First-principles data

Crystal & Case & Theory & Remark & Result \\
\hline
am-SiO$_{2}$ with 4.1 F per nm² of surface & ligand transfer F* + B(CH3)3 → CH3* + BF(CH3)2, which hands CH3 to a top Si atom (originally bonded to 3 O and 1 F), periodic surface cell, 1.45 nm² in area & r²SCAN+rVV10 & one patch of a glass that a learned potential made; the surface is metastable, as it has a lower form & zero-point energy correction to the activation barrier, relative to the adsorbed state 0.01 eV; zero-point energy correction to the transition-state energy, relative to the separated reactants 0.06 eV; ΔZPE of adsorption before reaction 0.05 eV; zero-point vibrational energy correction to the overall reaction energy, separated reactants to separated products 0.01 eV \\
β-Si$_{3}$N$_{4}$(0001) surface with 6.0 NH$_{2}$ groups and 6.0 NH groups per nm² & etch step (*N)2(*NH)Sn(NH2) + HF(g) → (*N)2(*NH)SnF + NH3(g) (HF replacing NH2; Sn in place of the reacting Si atom), simulation box with 1.50 nm² in-plane area & r²SCAN+rVV10 & - & ΔZPE‡ (relative to the adsorbed state) 0.01 eV; ZPE correction to the transition-state energy relative to the separated reactants 0.09 eV; ΔZPE for reactant adsorption 0.08 eV; zero-point contribution to ΔE$_{rxn}$ from separated reactants to separated products 0.03 eV \\